Simulation summary

amorphous indium gallium oxide with an atomic In:Ga ratio of 1:2, O atom (bonded to 1 In and 3 Ga at 1.87 to 2.29 Å), defect-free, melt-quenched sample 1 by LAK on r²SCAN geometries (remark: such values missed their lab check; a learned potential made the glass) → C_Q(¹⁷O) -2.72 MHz
P21/c phase of ZrO₂, in-plane lattice fixed to the polar phase's (011) plane at -2% biaxial strain, most stable orientation of this phase by r²SCAN+rVV10 → mean Born dynamical charge of Zr 5.32 e, mean Born dynamical charge of O -2.66 e
gas-phase reaction Hf(CH3)2Cp2 + SiH(OSiH3)3 → HfH(CH3)2Cp + Si(OSiH3)3(cyclo[CHCHCHCHCH]), second reactant: a molecular model of a hydride; surface modeled: silica by transition-state theory with Eckart tunneling on PBE0-D3(BJ)//ωB97X-D3(BJ) (remark: not checked against measurements; another of the model's groups binds in the highest saddle, which may lie too low) → log10 k at 100 °C (high-pressure limit, k in cm³ molecule⁻¹ s⁻¹) -39.4, log10 k at 200 °C (high-pressure limit, k in cm³ molecule⁻¹ s⁻¹) -34.7, log10 k at 300 °C (high-pressure limit, k in cm³ molecule⁻¹ s⁻¹) -31.5, log10 k at 400 °C (high-pressure limit, k in cm³ molecule⁻¹ s⁻¹) -29.3
one Ga atom on a free-standing graphene membrane with an O-substituted one-ring nanopore (6 C atoms missing, 6 rim atoms replaced by O) by r²SCAN+rVV10 (remark: this method missed its lab check) → adsorption energy at the most stable site, relative to the isolated atom (positive = bound) 1.03 eV, energy at the most stable site relative to bulk Ga 2.00 eV, energy relative to an adatom on the pristine sheet at its deepest site -0.05 eV
single Rh adatom at an A-type step on Rh(111) with Bi in every other edge site by transition-state theory on r²SCAN+rVV10 with PBEsol's prefactor (remark: this method missed its lab check on barriers; the adatom is metastable, as it's lower once it enters or rearranges the surface; the slab's magnetism may be an artefact; the added element's arrangement is assumed) → edge-diffusion jump rate per path along the base of the step at 25 °C 120 s⁻¹, edge-diffusion jump rate per path along the base of the step at 100 °C 15000 s⁻¹, edge-diffusion jump rate per path along the base of the step at 250 °C 3.9e+06 s⁻¹, edge-diffusion jump rate per path along the base of the step at 400 °C 8.5e+07 s⁻¹
4H-SiC, V_Si-N_C associate, 4H polytype, charge -1, spin 1, on the hexagonal site of C and the quasi-cubic site of Si, about Cs symmetry, nucleus: C with 4 Si at 1.87 to 1.90 Å, 2.95 Å from the atom with the most spin, mean of 2 alike by PBEsol on HSE06 geometries → A_iso(¹³C) 5.54 MHz, b(¹³C) (where A∥ = a + 2b) 2.90 MHz, spin-up minus spin-down electron count in the atom's Voronoi cell 0.051 electrons
reaction Ru(Me-amd)2(CO)2* → Ru(CH3NC(CH3)NCH2)(Me-amd)(CO)2* + H* on Ru/Si-terminated CsCl-type RuSi(110), Me-amd: N,N'-dimethylacetamidinate by optB88-vdW//rev-vdW-DF2 (remark: this method puts whole depositions too far uphill) → reaction energy for separately adsorbed reactants and products -1.63 eV
Al(C₂H₅)₃* + RuCl₄* → Al(C₂H₅)₃Cl* + RuCl₃* on RuAl(100) (Al termination) by r²SCAN+rVV10//rev-vdW-DF2 (remark: the same calculation in rev-vdW-DF2 missed its lab check; close to its periodic image, so may depend on the cell's size; only an estimate, as no saddle converged) → ETS − EIS, with the reactants adsorbed separately as the initial state 0.55 eV
amorphous InGaZnO4 of low density (4.75 g/cm³), O atom (bonded to 1 In, 1 Ga and 1 Zn; 2.63 Å from the defect) at interstitial H (charge -1; as H on metal; nearest metals In at 1.9 Å, In at 2.1 Å, In at 2.8 Å, In at 2.8 Å and Zn at 2.9 Å) by HSE06 on r²SCAN geometries (remark: such values missed their lab check; a learned potential made the glass; the structure isn't a minimum in HSE06; usually not the lowest form at this charge) → C_Q(¹⁷O) 4.06 MHz
amorphous gallium zinc oxide with an atomic Ga:Zn ratio of 1:1, O atom (bonded to 1 Ga and 3 Zn; 3.15 Å from the defect) at an O vacancy (charge +2; the missing O was bonded to 1 Ga and 3 Zn; nearest metals Zn at 2.0 Å, Zn at 2.3 Å, Zn at 2.5 Å, Ga at 3.2 Å and Ga at 3.2 Å) by r²SCAN (remark: not checked against measurements; a learned potential made the glass; includes a lasting rearrangement of the glass; without the cell's charged background, about 0.2 eV higher per unit of positive charge; with the core hole its sign may differ) → O 1s binding energy shift in the initial-state approximation, relative to the O mean in the pristine film 0.56 eV, O 1s binding energy shift in the initial-state approximation, relative to the same atom without the defect 0.48 eV
β-Ga₂O₃ (space group C2/m, No. 12), Hf_Ga, charge state +1, at the Ga site coordinated by 6 O at 1.94–2.07 Å by r²SCAN (remark: such values missed their lab check, which had only other elements) → average change in gallium 2p binding energy from its perfect-crystal value for 2 atoms 3.1 Å from the defect center (initial-state approximation) 0.48 eV, average change in gallium 2p binding energy from its perfect-crystal value for 2 atoms 3.2 Å from the defect center (initial-state approximation) 0.42 eV, average change in gallium 2p binding energy from its perfect-crystal value for 2 atoms 3.3 Å from the defect center (initial-state approximation) 0.46 eV, Ga 2p binding energy shift from the defect-free crystal in the initial-state approximation, for one atom 3.4 Å from the defect centre (lower value of 2 site types at this distance) 0.35 eV, initial-state Ga 2p core-level binding energy shift relative to the pristine crystal for an atom 3.4 Å from the defect center (higher value of 2 inequivalent site types at that distance) 0.42 eV
gaseous Ca(NEt2)2 by PBE0-D3(BJ) → d_Ca-N (central atom-ligand bond) 2.188 Å, intrinsic atomic orbital (IAO) charge of the central Ca atom 1.81 e, q(Ca) of the central atom from Bader analysis 1.56 e